| Compound | Space group | System | Functional | Remark | Result | lab value |
|---|---|---|---|---|---|---|
| Cu₂SiSe₃ | Cc | - | PBEsol | - | volume 20.3 Å³ per atom | - |
| Sc₅As₃ | P6₃/mcm | - | r2SCAN+SOC | - | density of states within about 0.4 eV of the Fermi level 0.707 states/eV per atom | - |
| SnZrS₄ | Pmn2₁ | - | HSE06 | - | calculated smallest direct gap 1.422 eV; hole mass (harmonic mean over directions) 0.719 m_e | - |
| SnGaCo | F4̄3m | - | LDA | - | density of states within about 0.4 eV of the Fermi level 0.665 states/eV per atom | - |
| AgMgCl₃ | R3̄ | - | HSEsol | - | calculated band gap 4.41 eV | - |
| GaAgO₂ | I4̄2d | - | optPBE-vdW | doubtful: it includes the strain energy of another functional's geometry | formation energy -1.31 eV per atom | - |
| SnSiGe₂ | Pmc2₁ | Nb at the Sn position (site 2 of 2), 1 out of 8 | r2SCANh | - | calculated widest gap near the Fermi level 0.255 eV; calculated gap between filled and empty levels 0.255 eV; net spin moment of the cell 1 μB; largest spin moment on one atom 0.858 μB | - |
| InS | Pnnm | Ga substituting for In, 1 in 16 | r²SCAN | - | calculated widest gap near the Fermi level 1.855 eV; calculated gap between filled and empty levels 1.855 eV | undoped InS (orthorhombic, Pnnm): band gap = 1.9 eV |
| SnAu₃Pd₄ | I4/mmm | - | PBEsol | - | elastic constant C33 204.0 GPa; elastic constant C44 79.01 GPa; Poisson's ratio (Hill average) 0.387; longitudinal speed of sound in a polycrystal 4.024 km/s; transverse speed of sound in a polycrystal 1.728 km/s; elastic Debye temperature 230.5 K | - |
| Hg₂MgSTe₂ | Cm | Cl at the Te position (next to 3 Hg and 1 Mg), 1 out of 12 | PBEsol | - | substitution energy -0.54 eV | - |
| BiMg₅ | P6̄2m | - | AM05 | doubtful: it includes the strain energy of another functional's geometry | formation energy -0.04 eV per atom | - |
| Zn₃Hg₂Se₂Te₃ (112̄0) surface | R3m | thickness t = 8.6 Å | r2SCAN+SOC | doubtful: it includes the strain energy of another functional's geometry | surface energy 0.25 J/m² | - |